Calculated properties

HSE06 predicts that Ir<sub>2</sub>La<sub>5</sub>O<sub>12</sub> (space group No. 12) has a density of states within about 0.4 eV of the Fermi energy of 0.189 states/eV per atom. r2SCAN-L predicts that Li substituting for Ti in C54 TiSi2 (space group Fddd) (12.5% Li) has a density of states within about 0.4 eV of the Fermi energy of 0.390 states/eV per atom. PBEsol predicts that Au<sub>2</sub>NiCo<sub>3</sub>Mn<sub>2</sub>N (space group No. 42) has a mean shortest distance from Co to any other atom of 1.911 Å. r²SCAN predicts that InLuTe<sub>2</sub> (space group No. 8) has a calculated band gap of 0.26 eV. MGGAC gives the (110) B2 uranium monoantimonide surface (d<sub>slab</sub> = 10.4 Å) a vacuum work function of 4.19 eV. SevenNet-l3i5 (machine-learned potential) predicts that the Hf<sub>Zn</sub> defect in 2H-zinc monosulfide (site fraction 1/18) has a ΔE<sub>sub</sub> of -0.36 eV. HISS gives Mo substituting for Mg in chalcopyrite MgSiP2 (space group I-42d) (10% Mo) a calculated ε(lowest unoccupied) − ε(highest occupied) of 1.329 eV. MACE-MPA-0 (machine-learned potential) predicts that the (010) Ga<sub>3</sub>ZnY<sub>4</sub> surface (space group No. 44) (d<sub>slab</sub> = 6.4 Å) has an E<sub>surf</sub> of 1.17 J m-2. r²SCAN predicts that the Hf<sub>Sc</sub> defect in ScMg<sub>7</sub> (space group No. 225) (site fraction 1/8) has a ΔE<sub>sub</sub> of 0.73 eV. PET-OMat-S+D3(BJ) (machine-learned potential) gives the neutral V<sub>Sc</sub> defect (site 2 of 2) in GaSc<sub>2</sub>Y<sub>2</sub>N<sub>5</sub> (space group No. 160) (30 atoms per supercell, pure elements as reference) an E<sub>f</sub> of 9.74 eV. HSE06 predicts that Bi substituting for Ca in CaMgAsO4F (space group C2/c) (1 in 4) has a ΔE<sub>sub</sub> of 6.74 eV. HSE06 predicts that a (001) slab of protactinium(IV) chloride (PaCl<sub>4</sub>) (space group No. 141) (d<sub>slab</sub> = 11.2 Å) has a net magnetic moment μ of 0.20 μB per atom. optPBE-vdW predicts that P substituting for As in Pt5NiAs (space group Pmmm) (1 in 4) has a density of states within about 0.4 eV of the Fermi energy of 1.090 states/eV per atom, a M<sub>tot</sub> per cell of 0.000 μB and a maximum local spin moment of 0.652 μB. HISS predicts that the (110) surface of Ti2Pt2InBi (space group I-42d) (4.4 Å film) has a calculated band gap of 0.43 eV. PBEsol gives NbMoAg2Al4 (space group Pmm2) a density of states within about 0.4 eV of the Fermi energy of 0.654 states/eV per atom. r²SCAN gives the (001) AgHfSc surface (space group No. 62) (d<sub>slab</sub> = 12.0 Å) a density of states within about 0.2 eV of the Fermi energy of 1.503 states/eV per atom. r²SCAN predicts that the neutral Sb<sub>i</sub> defect in ZrHfCSb (space group No. 186) (32-atom simulation cell) has a largest displacement of a host atom of 0.960 Å. mBEEF gives the Sn<sub>In</sub> defect (site 2 of 2) in Al<sub>3</sub>GaIn<sub>2</sub>P<sub>6</sub> (space group No. 6) (site fraction 1/4) (remark: doubtful: it includes the strain energy of another functional's geometry) a ΔE<sub>sub</sub> of 1.57 eV. PBEsol gives Hg<sub>3</sub>Se<sub>2</sub>Te (space group No. 9) an enthalpy of formation of -0.18 eV per atom. r²SCAN gives the neutral Sn<sub>Ge</sub> defect (next to 3 Ge and 1 Sn) in SnSiGe<sub>2</sub> (space group No. 6) (32 atoms per supercell, pure elements as reference) an E<sub>f</sub> of 0.04 eV. SevenNet-0 (machine-learned potential) predicts that the (11-20) trigonal dilithium hexafluorozirconate surface (d<sub>slab</sub> = 10.0 Å) has an E<sub>surf</sub> of 0.67 J m-2. PBEsol predicts that a (001) surface slab of Mo<sub>2</sub>Ta<sub>5</sub> (slab thickness ca. 14 Å, Miller indices {310} in the underlying cubic lattice, V substitution at the outermost Ta positions) has a density of states within about 0.2 eV of the Fermi energy of 0.923 states/eV per atom. PBEsol gives the W<sub>Sn</sub> defect in AZTS (Ag<sub>2</sub>ZnSnS<sub>4</sub>) (space group No. 121) (site fraction 1/4) (remark: doubtful: the moment doesn't fit the electron count, so bands are partly filled on this k-mesh) a M<sub>tot</sub> per cell of 1.242 μB and a maximum local spin moment of 0.597 μB. HISS+SOC gives the (001) surface of Y2Pt2In3 (space group C2/m) (13.6 Å film) a calculated band gap of 0.00 eV. r²SCAN predicts that the (100) ScBa<sub>2</sub>O<sub>4</sub> surface (space group No. 139) (d<sub>slab</sub> = 10.3 Å) has an E<sub>surf</sub> of 0.85 J m-2. HSE06 predicts that the (001) Ni<sub>5</sub>Ru surface (space group No. 59) (d<sub>slab</sub> = 10.0 Å) has a calculated band gap of 0.00 eV. r²SCAN gives the Zr<sub>Ta</sub> defect in 1:2 ordered perovskite barium cobalt tantalate (site fraction 1/4) a M<sub>tot</sub> per cell of 7 μB and a maximum local spin moment of 2.926 μB. PBEsol predicts that an isolated sheet of Mo<sub>4</sub>TiS<sub>8</sub>Se<sub>2</sub> (remark: doubtful) has a conduction band minimum below the vacuum level of 5.62 eV. r2SCAN+SOC predicts that the neutral Pd<sub>Sc</sub> defect in Pd<sub>8</sub>Sc<sub>2</sub>Te (space group No. 123) (33-atom simulation cell) has a density of states within about 0.4 eV of the Fermi energy of 0.440 states/eV per atom. r²SCAN gives the As<sub>Si</sub> defect in zirconium silicon sulfide (ZrSiS) (space group No. 129) (site fraction 1/8) a ΔE<sub>sub</sub> of 0.12 eV. r2SCAN+rVV10 predicts that NiPt<sub>2</sub>PdS<sub>8</sub> (space group No. 12) (remark: doubtful: it includes the strain energy of another functional's geometry) has a formation energy referenced to the R-3m phases of Pt<sub>3</sub>NiS<sub>8</sub> and Pd<sub>3</sub>NiS<sub>8</sub> of -0.252 meV per atom. rVV10 predicts that AlAg<sub>6</sub>In (space group No. 123) has a mean atomic volume of 18.4 Å³ per atom.